Calculated properties

At the harmonic transition-state theory on r²SCAN+rVV10//rev-vdW-DF2 level, the reaction Al(EtCp)(CH3)2* → Al(EtCp)(CH3)* + CH3* on Al-terminated Ni2Al3(10-11) (remark: the same calculation in rev-vdW-DF2 missed its lab check on barriers; an adsorbate's ring lies on the surface, and has nearly left its metal; the saddle has no imaginary mode on a rigid slab; the saddle is mainly another motion than the bond's breaking; further bonds break past the saddle) shows a log10 of the forward rate constant in s⁻¹ (200 °C) of 9.6, a log10 of the forward rate constant in s⁻¹ (300 °C) of 10.0, a log10 of the forward rate constant in s⁻¹ (400 °C) of 10.3 and a log10 of the backward rate constant in s⁻¹ (300 °C, per site at unit coverages) of 9.0.